First-principles data

According to r2SCAN meta-GGA, the Se_N substitutional at a three-Al-backed N dangling-bond site near the Al$_{2}$O$_{3}$/Al$_{0.25}$Ga$_{0.75}$N(0001) interface (in the Al$_{0.25}$Ga$_{0.75}$N, 1.3 Å away from interface 2 with Al$_{2}$O$_{3}$, nitrogen face (000$\bar{1}$)) (remark: one site in one model; shallow levels aren't counted; the carrier is trapped on other atoms nearby) has a thermodynamically stable charge state for E$_{F}$ at the Al$_{0.25}$Ga$_{0.75}$N valence band maximum of 1 e and a charge state with the lowest formation energy for E$_{F}$ at the CBM of Al$_{0.25}$Ga$_{0.75}$N of 0.00 e.

At the RPBE//rev-vdW-DF2 level, the reaction Ru(C6H6)(chd)* → Ru(chd)* + C6H6* on Al-terminated RuAl(100) precovered with 6.2 CH3 per nm² (1.61 nm² cell, chd: 1,3-cyclohexadiene) shows an E$_{TS}$ − E(gas-phase reactant) of 3.40 eV.